Simulation summary

Calculations on Cu2Na3KAs2 (Pm) with r2SCAN+D3(BJ) yield an alloy formation enthalpy from the Cmcm parent compounds Na2CuAs and K2CuAs of 26.25 meV atom⁻¹.